We ran DFT-PBEsol on monoclinic LaO4Ta (temperature: 600) and found that its lattice thermal conductivity in its best direction at 600 K by the Boltzmann equation in PBEsol is 2.48 W/(m K), its mean lattice thermal conductivity with one isotope of each element at 600 K by the Boltzmann equation in PBEsol is 1.85 W/(m K), its share of the heat-carrying phonons' scattering that is by four-phonon collisions at 600 K by the Boltzmann equation in PBEsol is 16.0 %, its free path beyond which half of the heat is carried at 600 K by the Boltzmann equation in PBEsol is 4.3 nm, its lattice thermal conductivity along a at 600 K by the Boltzmann equation in PBEsol is 1.39 W/(m K) and its lattice thermal conductivity along b at 600 K by the Boltzmann equation in PBEsol is 1.68 W/(m K).